DFT results

Cs2AuBr7 (space group I4/mmm), (100) surface, 4.0 Å film by DFT (PBEsol) => EA 5.08 eV
CoAsO<sub>4</sub> (space group C2/m), two-dimensional structure, 4 layers by DFT (LDA) => EA 6.40 eV
AcZn<sub>2</sub>VN<sub>4</sub> (space group I-42m), (100) surface, 10.7 Å film by BEEF-vdW => EA 4.44 eV
Ba<sub>2</sub>Si (dibarium silicide) (space group Pnma), (001) surface, 10.0 Å film by vdW-DF3-opt1 => EA 2.24 eV
MgC<sub>2</sub> (magnesium acetylide), (110)-oriented film, about 14 Å thick, with Ge for the outermost C by DFT (r2SCAN) => EA 3.89 eV
wurtzite BP (space group P63mc), (10-10) surface, 16.5 Å film by DFT (PBEsol) => EA 4.54 eV
RbMgAgTe<sub>2</sub> (space group I-4m2), (100) surface, 11.2 Å film by DFT (r2SCAN) => EA 2.76 eV
Ag<sub>2</sub>Cu<sub>3</sub>F<sub>8</sub> (space group C2/m), (110) surface, 15.3 Å film by HSE12s (remark: doubtful: the cells may differ in a second way, such as a distortion that only some of them made, so their differences needn't come from the stated change) => EA 4.12 eV